Crystal, Space group, Case, Functional, Remark, Result
"aqueous conversion of [VO2(C3H2O4)(H2O)]⁻ (distorted trigonal bipyramidal, singlet, ligand bound by 2 carboxyl O) to [VO2(C3H3O4)(OH)]⁻ (tetrahedral, singlet, ligand bound by 1 carboxyl O, protonated at carboxyl O)", -, "balanced by liquid water; ligand, in any protonation state: malonate", LC-ωPBE-D3(BJ)/SMD//B3LYP-D4 with no outer waters, not checked against measurements, standard Gibbs energy change at 25 °C -1.4 kJ/mol
gas-phase dissociative ionization e⁻ + InMe2(OSiH3) → InMe2⁺ + SiH3O + 2 e⁻, -, -, PBE0-D3(BJ)//ωB97X-D3(BJ), not checked against measurements, thermochemical threshold energy at 0 K 9.92 eV
perovskite SrTiO3, -, "(111) film clamped to the lattice of SrRuO3, space group Cc", r²SCAN+rVV10, not checked against measurements, share of O in the valence band edge 0.98; share of Ti in the conduction band edge 0.93
"H-precovered GaN(0001), reaction site excepted", -, "reaction AlCH3(g) + NH2* → NH(AlH(CH3))* (insertion in a surface bond) at a surface Ga atom, 75% H coverage of the top-layer atoms, H bonded to a neighbouring Ga, lateral cell area 1.05 nm²", transition-state theory on HSE06-D3(BJ)//r²SCAN+rVV10, not checked against measurements; a higher saddle may lie on the way; the surface rearranged as it relaxed, "log10 of the rate constant of crossing the barrier in s⁻¹ (from the adsorbed state, 700 °C) 2.5; log10 of the rate constant of crossing the barrier in s⁻¹ (from the adsorbed state, 900 °C) 4.3; log10 of the rate constant of crossing the barrier in s⁻¹ (from the adsorbed state, 1100 °C) 5.5"
gas-phase reaction Ba(NEt2)2 → BaH(NEt2) + EtN=CHMe, -, -, ωB97M(2)//PBE0-D3(BJ), not checked against measurements, reaction enthalpy at 298 K 158.3 kJ/mol
F_O in amorphous In-Ga-Zn-O (In:Ga:Zn = 3:2:1), -, "in place of an O atom that was bonded to Ga at 1.88 and 1.89 Å and In at 2.25 and 2.29 Å, Fermi level at the bottom of the conduction band, with 1/2 F2 and 1/2 O2 as references", DD-PBE0, a learned potential made the glass; not checked against measurements; one site in one model, formation energy (charge +1) -0.09 eV
beta-silicon nitride, -, "Si_i, net spin moment: 1 μB for charge +1, 0 μB for charge 0", DD-r²SCAN, the spin is unsure; such values missed their lab check, "relaxation energy (charge +1, from the geometry of charge 0) 1.16 eV; Huang Rhys factor (charge +1, from the geometry of charge 0) 30; effective phonon energy (charge +1, along the +1/0 configuration coordinate) 34 meV; relaxation energy (charge 0, from the geometry of charge +1) 0.84 eV; Huang Rhys factor (charge 0, from the geometry of charge +1) 17; effective phonon energy (charge 0, along the +1/0 configuration coordinate) 41 meV"
Rh self-diffusion along the coincidence interface of Rh(111) with Ti(0001), -, "surface cell ratio 16:13, misorientation 13.9°, Ti strain ε1 = 1.6%, ε2 = 1.6%", RPBE, "the same calculation in r2SCAN missed its lab check; an idealized interface; metastable, as the host can rebuild around the defect; the defect probably lies lower away from the interface", formation energy of the Rh self-interstitial 0.56 eV
Ni(CO)4 adsorbate on a Ni/Si-terminated NiSi(010) slab (bulk axes b < a < c), -, -, detailed balance with unit sticking on rev-vdW-DF2, this method missed its lab check on binding energies, log10 of the desorption rate constant in s⁻¹ (200 °C) 2.1; log10 of the desorption rate constant in s⁻¹ (300 °C) 4.9; log10 of the desorption rate constant in s⁻¹ (400 °C) 6.9
Σ11 (110)/(-7 -7 12)[1-10] asymmetric tilt grain boundary in bcc W, -, -, PBEsol+SOC + Landauer transport, the same calculation in r2SCAN missed its lab check, specific resistance 2.02 fΩ m²; mean electron reflection probability (incident from the (110) grain) 59.8 %; mean electron reflection probability (incident from the (-7 -7 12) grain) 61.7 %; Landauer conductance per area 0.3009 ×10¹⁵ S/m²
Cl/Si(111) at a coverage of one Cl on every top-layer Si atom, -, "etch step (*Si)3SiCl + HF(g) → (*Si)3SiF + HCl(g) (HF replacing Cl), simulation cell of 1.15 nm²", r²SCAN+rVV10, -, zero-point correction to the activation barrier (from the adsorbed state) -0.08 eV; zero-point correction to the transition-state energy (relative to the separated reactants) -0.05 eV; zero-point correction to the adsorption energy before reaction 0.03 eV; zero-point correction to the reaction energy (from the separated reactants to the separated products) -0.04 eV
clean copper (111) surface, -, "HfCl4 adsorbed on a full inhibitor layer of 1,3-dimethylimidazol-2-ylidene (bound by IMe → C5H7N2* + ½ H2; 3.4 per nm²), less one molecule per cell,, A = 1.48 nm² per cell", transition-state theory on optB88-vdW//r²SCAN+rVV10, not checked against measurements; with estimated vibrations, Arrhenius activation energy of molecular desorption (250 °C) 0.80 eV; log10 of the rate constant of molecular desorption in s⁻¹ (150 °C) 7.2; log10 of the rate constant of molecular desorption in s⁻¹ (250 °C) 9.1; log10 of the rate constant of molecular desorption in s⁻¹ (350 °C) 10.3
perovskite SrHfO3 with 1 Hf replaced by Nb and 1 O by N in a supercell of 8 formula units, -, "most stable configuration found, fully relaxed, P1 symmetry, pseudocubic a ≤ b ≤ c", PBEsol on r²SCAN+rVV10 geometries, this method missed its lab check, optical permittivity along a 4.60; optical permittivity along b 4.63; optical permittivity along c 4.77
amorphous In-Ga-Zn-O (In:Ga:Zn = 1:3:2), -, "O atom (of a hydroxyl; neighbours Zn at 2.00 Å (which has 4 O), Zn at 2.06 Å (4 O), In at 2.26 Å (5 O); H at 1.000 Å; 1.0 Å from the defect) at interstitial H (charge +1; as a hydroxyl; nearest metals Zn at 2.5 Å, In at 2.5 Å, Ga at 2.5 Å, Zn at 2.6 Å and In at 2.7 Å)", DFT (r2SCAN), "not checked against measurements; a learned potential made the glass; without the cell's charged background, about 0.2 eV higher per unit of positive charge; with the core hole its sign may differ", initial-state O 1s binding-energy shift (relative to its element's mean in the defect-free film) 0.78 eV; initial-state O 1s binding-energy shift (relative to the same atom without the defect) 1.40 eV
oxygen vacancy in amorphous In–Ga–Zn–O (In:Ga:Zn = 3:1:2), -, independent structural model 6 with 168 atoms, DD-PBE0, a learned potential made the glass; not checked against measurements; corrected for the glass's own relaxation, "transition level below conduction band (+2/0, between each charge's most stable site) -0.05 eV"
cubic lithium palladium boride Li2Pd3B, P4332, crystal structure from r2SCAN, HSE06 + Boltzmann transport with a constant relaxation time, the same calculation in r2SCAN missed its lab check on Hall coefficients for a constant mean free path, ordinary weak-field Hall coefficient at 295 K (negative if electron-like) -19.4 ×10⁻¹⁰ m³/C
"aqueous conversion of [NbO(O2)2(H2O)2]⁻ (roughly pentagonal bipyramidal, singlet, ligand bound by 4 O) to [Nb(O2)2(OH)2]⁻ (pentagonal pyramidal, singlet, ligand bound by 4 O)", -, "balanced by liquid water; ligand, in any protonation state: peroxide", PBE0-D3(BJ)/SMD//B3LYP-D4 with no outer waters, not checked against measurements, standard Gibbs energy change at 25 °C -15.6 kJ/mol
pristine m-WO3(001), -, "ordered monolayer of the thiol C11H24OS (R-SH → RS* + H*, R = 11-hydroxyundecyl, H* on a surface anion)", rev-vdW-DF2, "this kind of calculation missed its lab check; at one density or more, protons moved, so the layer isn't quite the equation's product", packing density with the lowest energy per molecule (out of 1.84 and 3.69) 3.69 molecules/nm²
gas-phase dissociation SnF(dmamp) → SnF + dmamp, -, dmamp: 1-dimethylamino-2-methyl-2-propoxo, B2GP-PLYP-D3(BJ)//ωB97X-D3(BJ), not checked against measurements, bond dissociation energy at 0 K 4.55 eV
aqueous cleavage of the Si-O bond of Si(OH)2-O in the ring Si(OH)2O(Si(OH)2O) (a cluster model of strained SiO2) by H3PO4, -, "3 extra explicit H2O, [etchant] = 1 M, associative pathway", ωB97M-V/SMD//B3LYP-D4, this method missed its lab check, "Gibbs energy barrier at 25 °C (largest rise from the reactants or any minimum reached first) 19.7 kJ/mol; log10 of the Eyring rate per bond in s⁻¹ (25 °C, 1 mol/L of etchant) 9.3; log10 of the second-order Eyring rate constant per bond in L mol⁻¹ s⁻¹ (25 °C, dilute limit) 9.3"
"Si(nPr)Cl3 adsorbed on hydroxylated monoclinic ZrO2(-111), with 4.5 bridging OH per nm²", -, "molecular adsorption, coverage 0.75 nm⁻²", HSE06-D3//r²SCAN+rVV10, "not checked against measurements; partly dissociated, with a bond stretched by over 18%; at best metastable, as a reacted form is lower in r2SCAN+rVV10; a bond of the surface opens", adsorption energy (negative if bound) -2.39 eV
hexagonal barium zinc silicide BaZnSi, P63/mmc, crystal structure from r2SCAN, r²SCAN+SOC, -, mean Fermi velocity 4.95 ×10⁵ m/s
NH2NH(ads) on NH-precovered Ru(0001) with a NH areal density of 5.9 × 10^14 cm⁻², -, in-plane cell area 1.02 nm², r²SCAN+rVV10//rev-vdW-DF2, the same calculation in rev-vdW-DF2 missed its lab check on clean surfaces, formation energy (against NH3(g) and H2(g)) 0.63 eV; change in adsorption energy from the clean surface (positive if weaker) 0.58 eV
gaseous BMe(NMe2), -, name: (dimethylamido)(methyl)boron, ωB97M-V without VV10//ωB97X-D3(BJ), -, dipole moment 1.94 D
substitutional Pt at a site 2.3 Å below the Pd(111) surface, -, -, rev-vdW-DF2, this method missed its lab check on pure metals, "substitution energy (Pt taken from solid Pt, Pd returned to solid Pd) -0.06 eV; segregation energy (from the like site 4.5 Å deep, negative if this site is favored) 0.04 eV"
m-hafnium oxide, -, "C_O-C_O pair, charge +1, spin 1/2, on the O site with 3 Hf at a mean 2.08 Å and the O site with 3 Hf at a mean 2.08 Å, about C1 symmetry, nucleus: C with 1 C at 1.30 Å and 3 Hf at 2.29 to 2.62 Å, part of the defect and with the most spin", DD-PBE0 on HSE06 geometries, -, isotropic ¹³C hyperfine coupling a 0.81 MHz; axial ¹³C hyperfine coupling b (A∥ = a + 2b) 22.2 MHz; net spin on the atom (in its Voronoi cell) 0.271 electrons
InGaZnO4 in a low-density amorphous state at 5.53 g/cm³, -, "In atom (bonded to 5 O; 3.27 Å from the defect) at an O vacancy (charge 0; the missing O was bonded to 2 In and 2 Ga; nearest metals Ga at 1.7 Å, In at 1.8 Å, In at 2.4 Å, Ga at 2.5 Å and In at 3.3 Å)", DFT (r2SCAN), "such values missed their lab check, which had only other elements; a learned potential made the glass; the sign means little, as η is near 1", quadrupole coupling C_Q of ¹¹⁵In 149 MHz; field-gradient asymmetry η 0.99
interface between bcc tantalum (110) and fcc copper (111), -, "intermixed interface with ~50% of atoms randomly swapped between its two planes, lowest-energy of 3 small models, bottom crystal first, 10:14 matched surface cells, up to 1.6% strain, close-packed rows mutually rotated by 9°", DFT-PBEsol, "the same calculation in r2SCAN missed its lab check; the mixing is imposed, and needn't be stable", "work of adhesion (between the lower Ta and the upper Cu, including the energy of unmixing) 2.75 J/m²"
aqueous cleavage of the Si-O bond of SiH2(SiH3)-OH (a cluster model of silicon) by F⁻, -, "3 extra explicit H2O, [etchant] = 1 M, associative pathway", B3LYP-D4/C-PCM, "this method missed its lab check; rough, as its top isn't a saddle", Gibbs energy rise at 25 °C (between the two points that set ωB97M-V's barrier) 85.7 kJ/mol
gaseous isoprene⁺, -, "doublet, cation of: 2-methyl-1,3-butadiene", ωB97X-D3(BJ), -, highest Hirshfeld spin population on one CH2 group 0.47; Hirshfeld spin population on the CH group 0.03; Hirshfeld spin population on the C atom that bears no H 0.09; Hirshfeld spin population on the CH3 group 0.02
wurtzite GaN with Li on 2.08% of the cation sites and Ti on 4.17% of the cation sites, -, "stress-free, one quasi-random Ga45Ti2LiN48 cell", r²SCAN+rVV10, -, mean Bader charge of Ga 1.67 e; mean Bader charge of Ti 2.05 e; mean Bader charge of Li 0.87 e; mean Bader charge of N -1.67 e
hexagonal lanthanum oxide, -, "Mn_La, total magnetic moment 3 μB for q = +1 and 4 μB for q = 0, metastable configuration at q = 0", DFT (r2SCAN), one charge is never the lowest (negative U); such values missed their lab check, emission width at 0 K (electron capture at charge +1) 0.56 eV